Calculated properties

With HSE06 on r²SCAN geometries, we obtain for Sb on Si's site at the perfect 60° dislocation in Si [Fd-3m] (Burgers vector 1/2⟨110⟩, line along ⟨110⟩, glide plane (111), core structure: glide set, with a 5/7 ring and its core atoms paired along the line, one defect per 15.4 Å of line) (remark: not checked against measurements) a most stable charge state at the dislocation core with the Fermi level at mid-gap of 1 e and a thermodynamically stable defect charge state in bulk, midgap Fermi level of 1 e.